Computed values

gaseous TaO(NH2)2, name: diamidooxotantalum
functional: ωB97X-D3(BJ)
zero-point energy: 1.449 eV
lowest harmonic wavenumber: 47 cm-1
highest harmonic wavenumber: 3662 cm-1

reduced-density amorphous InGaZnO<sub>4</sub> (ρ = 4.75 g cm⁻³), Zn atom (bonded to 4 O; 3.32 Å from the defect) at an O vacancy (charge +2; the missing O was bonded to 2 In and 2 Zn; nearest metals Zn at 1.9 Å, Zn at 2.3 Å, In at 2.3 Å, In at 3.0 Å and Zn at 3.3 Å)
functional: r2SCAN
remark: such values missed their lab check; a learned potential made the glass; the structure isn't a minimum in HSE06; includes a lasting rearrangement of the glass
quadrupole coupling C_Q of ⁶⁷Zn: 47.4 MHz
field-gradient asymmetry η: 0.68

the reaction cyclo[C(CHCH2)CCCHCH]* + O* → cyclo[C(CHCH)CCCHCH]* + OH* on Ru(10-15)
functional: r2SCAN+rVV10//rev-vdW-DF2
remark: the same calculation in rev-vdW-DF2 missed its lab check
activation barrier from the separately adsorbed reactants: 1.38 eV

gas-phase DEA reaction SiH<sub>2</sub>I<sub>2</sub> + e⁻ → SiH<sub>2</sub>I + I⁻
functional: PBE0-D3(BJ)//ωB97X-D3(BJ)
remark: not checked against measurements
thermochemical threshold energy at 0 K: 0.08 eV

reaction step from MoCl<sub>4</sub>* and BH<sub>2</sub>* to MoCl<sub>3</sub>* and BH<sub>2</sub>Cl* on the Mo(110) facet
functional: rev-vdW-DF2
remark: this method puts whole depositions too far uphill
reaction energy (each species adsorbed separately): 1.15 eV

GaAs in F-43m, ordered alloy with Ge on 1 of 8 Ga sites, neutral Ga7GeAs8 cell of symmetry F-43m, in tension along [111], other stresses relaxed
functional: r2SCAN
transverse strain (perpendicular to the load and to [1-10], at 15% tensile strain): -2.2 %
transverse strain (perpendicular to the load and to [1-10], at 16.7% tensile strain): -2.2 %
transverse strain (perpendicular to the load and to [1-10], at 17.5% tensile strain): -2.3 %
transverse strain (perpendicular to the load and to [1-10], at 18.8% tensile strain): -2.2 %
transverse strain (perpendicular to the load and to [1-10], at 20% tensile strain): -2.2 %

two-atom system of uncharged Ne and Zr in free space, lowest electronic state found, relative to the separate atoms
functional: scalar-relativistic ωB97M-V
remark: not checked against measurements
interaction energy (0.2 Å apart): 7646.8 eV
interaction energy (0.25 Å apart): 4786.7 eV
interaction energy (0.3 Å apart): 3127.0 eV
interaction energy (0.35 Å apart): 2129.8 eV
interaction energy (0.4 Å apart): 1509.6 eV
interaction energy (0.45 Å apart): 1107.1 eV

monoclinic (P21/c) HfO2 with Y on 6.25% of the cation sites and Nb on 6.25% of the cation sites, stress-free, one quasi-random Hf28Y2Nb2O64 cell
functional: r2SCAN+rVV10
remark: not checked against measurements
energy relative to the polar Pca21 phase: -35.9 meV per formula unit